clean W(110) surface, reaction thiophene → C4H3S* + H* (by C-H scission), supercell area of 1.13 nm² | r²SCAN+rVV10 | Bader net atomic charge of the reacting W at the saddle point 0.32 e | Bader net atomic charge of the reacting C at the saddle point -0.44 e | Bader net atomic charge of the reacting H at the saddle point -0.11 e